{"compound": "activated complex through which MoI4 and BCl3 exchange ligands in the gas phase to form MoClI3 and BCl2I", "system": "triplet pathway, step 2 of 2", "method": "ωB97X-D3(BJ)", "r_B–I (bond formed during the reaction) [Å]": 2.19, "Mayer bond order of the B–I bond formed in the reaction": 0.99}